Calculated properties

## clean Ru(0001), reaction Ru(EtCp)(dmpd) → C14H19Ru* + H* (by C-H scission; Ru(EtCp)(dmpd) = (2,4-dimethylpentadienyl)(ethylcyclopentadienyl)ruthenium) at a full inhibitor layer of aniline (bound by aniline → C6H6N* + ½ H2; 1.9 per nm²), 1.57 nm² cell
r2SCAN+rVV10 results
Bader atomic charge of the Ru atom taking part in the reaction, at the transition state: 0.07 e
Bader atomic charge of the C atom taking part in the reaction, at the transition state: -0.23 e
Bader atomic charge of the H atom taking part in the reaction, at the transition state: 0.00 e

## bare Cu(111), reaction RuO4 → RuO3* + O* at a full inhibitor layer of 3-hexyne (bound by hexyne → C6H9* + ½ H2; 2.7 per nm²), 1.48 nm² cell
r2SCAN+rVV10 results
remark: the inhibitors move aside, over an unknown barrier
Bader atomic charge of the Ru atom taking part in the reaction, at the transition state: 1.45 e
Bader atomic charge of the O atom taking part in the reaction, at the transition state: -1.06 e

## clean RuAl(110), etch step HF(g) → F (on 1 Al) + H (on 1 Al and 2 Ru) (HF breaking its H-F bond), 1.00 nm² cell
r2SCAN+rVV10 results
remark: r2SCAN+rVV10's magnetism here may be an artefact
q$_{TS}$(Ru) of the reacting atom (Bader): -1.78 e
q$_{TS}$(Al) of the reacting atom (Bader): 1.97 e
q$_{TS}$(F) of the reacting atom (Bader): -0.79 e
q$_{TS}$(H) of the reacting atom (Bader): 0.43 e

## bare TiN(100), reaction RuO4 → RuO3* + O* at a full inhibitor layer of benzotriazole (bound by benzotriazole → C6H4N3* + ½ H2; 5.0 per nm²), less one molecule per cell,, 1.78 nm² cell
r2SCAN+rVV10 results
Bader atomic charge of the Ru atom taking part in the reaction, at the transition state: 1.42 e
Bader atomic charge of the O atom taking part in the reaction, at the transition state: -1.00 e

## a-SiO$_2$ (4.1 OH/nm²), reaction O-H* + RuO4 → O-RuO3(OH)* at a full inhibitor layer of trimethoxy(phenyl)silane (bound by SiPh(OMe)3 + H* → SiC8H11O2* + CH4O; 2.1 per nm²), less one molecule per cell,, 1.45 nm² cell
r2SCAN+rVV10 results
remark: one patch of a glass that a learned potential made; the reference layer relaxed to a lower form; the slab has a lower form
Bader atomic charge of the Ru atom taking part in the reaction, at the transition state: 2.46 e

## AlN(0001), with NH2 on three in four of the top Al atoms and NH3 on the rest, carrying the product of N-H* + RuO4 → N-RuO3(OH)*, reaction RuO3(OH)* + H2 → RuHO2(OH)2*, 1.00 nm² cell
r2SCAN+rVV10 results
remark: the polar slab has an unscreened field; the reference surface relaxed to a lower form; the surface rearranged as it relaxed
Bader atomic charge of the Ru atom taking part in the reaction, at the transition state: 2.27 e
Bader atomic charge of the O atom taking part in the reaction, at the transition state: -0.91 e